DFT results

| Formula | Space group | Method | Remark | Result |
|---|---|---|---|---|
| BaCoIrCu | Cm | PBEsol+DMFT | - | long-time d-shell moment in the paramagnet (maximum over sites) 0.965 Bohr magnetons; maximum equal-time d-shell moment 1.638 Bohr magnetons; quasiparticle mass renormalisation 2.310 |
| Cr7Ir | I4/mmm | r2SCAN meta-GGA | doubtful; without LO-TO splitting | highest Γ-point phonon frequency 301 cm^-1 |